ZrNiAs (Pnma) by DFT (PBEsol) → theoretical bandgap energy 0.00 eV
PdPt₂Cu intermetallic (Cmmm) by DFT (r2SCAN) → atomic volume 14.3 Å³/atom
Mo₄NiPt₃ intermetallic (Pmmn), (011) surface plane by DFT (r2SCAN) → surface energy σ 2.52 J/m^2
rubidium zirconium iodide (Rb₃Zr₂I₇) (C2/c) by r²SCAN+rVV10, for its lowest face → surface energy γ 0.10 J/m^2
AsFe₃O₇ (R3m) by DFT (r2SCAN) → atomic volume 12.0 Å³/atom
CaPtMoO6 (P312) by r²SCAN+rVV10 → heat of formation -1.93 eV per atom
BaGeF6 (R-3m) by PBE0 → net spin moment 0.00 μB per atom
lanthanum platinum boride (La₂Pt₅B₂) (P4/mmm) by DFT (LDA) → net spin moment 0.00 μB per atom
rhodium vanadium oxide (RhVO₄) (P2₁) by r²SCAN+U → ρ 5.95 g/cm^3, signed distance to the hull of all other phases (positive above) -22 meV per atom
Ge12Sb (C2/m), (001) surface by DFT (r2SCAN) (remark: on (001), O next to Ge, H to Sb) → DFT-r2SCAN reaction barrier for H₂O dissociation starting from the free molecule and clean surface 0.02 eV, dissociation barrier of adsorbed H₂O (r2SCAN) 0.70 eV, energy of the H₂O dissociation transition state with the r2SCAN functional 0.02 eV, adsorption energy ΔE_ads of H₂O dissociated into neighboring fragments, calculated with r2SCAN -0.58 eV
neodymium cobalt silicide (NdCo₉Si₄) (I4/mcm), (112) surface plane by DFT (r2SCAN) → surface energy σ 2.27 J/m^2
zirconium nitride (Zr₃N₄) (Fd-3m) by DFT (r2SCAN) → ionisation energy of a hydrogen-like donor 0.8 meV, donor Bohr radius 103.5 Å, static permittivity εs in the screened Coulomb potential of a point charge 88.4
Zr3Fe (I-42m) by DFT (PBEsol) → ρ 7.30 g/cm^3, signed distance to the hull of all other phases (positive above) 28 meV per atom, density of states at the Fermi level 1.31 per eV per atom
Ge2Te3 (P-31m), (10-12) surface by r²SCAN+rVV10 → surface energy σ 0.29 J/m^2
sodium strontium thorium fluoride (Na₆SrTh₆F₃₀) (R-3), (10-10) surface plane by r²SCAN+rVV10 (remark: perhaps lowered by a distortion) → surface energy σ 0.74 J/m^2
lithium bismuth sulfide (Li₇BiS₂) (P4₁2₁2) by HSE06 with spin-orbit coupling → theoretical bandgap energy 2.33 eV
SrMgBiI (P-3m1) by r²SCAN+rVV10 → atomic volume 36.8 Å³/atom
scandium cobalt silicide (Sc₂Co₃Si) (P6₃/mmc) by DFT (r2SCAN) → net spin moment 0.00 μB per atom
Cu24AsSe9S2 (P1) by DFT (r2SCAN) → net spin moment 0.00 μB per atom
beryllium tantalum nitride (Be₄TaN₄) (P6₃/mmc) by DFT (r2SCAN) → ρ 6.35 g/cm^3, signed distance to the hull of all other phases (positive above) 166 meV per atom, cohesive energy 5.78 eV per atom, density of states at the Fermi level 0.23 per eV per atom
Cs2Zr7Ta2C6Bi4 (P-1) by DFT (r2SCAN) → atomic volume 22.3 Å³/atom
aluminum hafnium telluride (AlHfTe₃) (P-3m1), spin polarization neglected by r²SCAN+rVV10 → atomic volume 30.2 Å³/atom
sulvanite Cu₃S₄V (P-43m) by r²SCANh → net spin moment 0.00 μB per atom
AgBO₂ (Cc) by hybrid DFT (HSE06) → theoretical bandgap energy 2.80 eV